First-principles data

| formula | system | theory | remark | result |
|---|---|---|---|---|
| gas-phase DEA reaction e⁻ + PN → P⁻ + N | parent molecule: phosphorus mononitride | r²SCAN-D4//ωB97X-D3(BJ) | not checked against measurements | thermodynamic energy threshold E$_{thr}$ at 0 K 5.12 eV |
| low-cristobalite SiO$_2$(101) with 4.9 single silanol groups per square nanometre | reaction In-O-H* + HfCl4 → In-O-HfCl3* + HCl (next cycle's ligand exchange; following O-H* + InMe3 → O-InMe2* + CH4 and then O-InMe2* + H2O → O-InMe(OH)* + CH4 and then O-InMe(OH)* + H2O → O-In(OH)2* + CH4; the grafted In is bonded to one O and one OH of the surface), lateral cell area of 1.63 nm² | HSE06-D3(BJ)//r²SCAN+rVV10 | r2SCAN+rVV10 missed its lab check on barriers | activation barrier relative to the adsorbed state 1.27 eV; transition-state energy relative to the separated reactants -0.83 eV; backward barrier from the adsorbed products 0.01 eV; effective energy barrier including the desorption step (largest climb from any state to any later state) 1.56 eV |
| clean (110) facet of Mo | tricarbonyl(trimethylenemethane)ruthenium adsorbed on a full inhibitor layer of acetic acid (bound by AcOH → C2H3O* + O* + ½ H2; 3.9 per nm²), slab cell with a surface area of 1.54 nm² | r²SCAN+rVV10 | the inhibitors move aside, over an unknown barrier | shortest distance from the molecule's C to the surface's Mo 2.92 Å; height of the precursor's Ru relative to the undisturbed layer's topmost non-H atom 1.9 Å; total Bader charge of the adsorbed molecule -0.02 e |
| gas-phase dissociation Sb(vinyl)Cl2⁺ → SbCl2 + C2H3⁺ | - | ωB97M-V//ωB97X-D3(BJ) | not checked against measurements | 0 K dissociation energy 1.98 eV |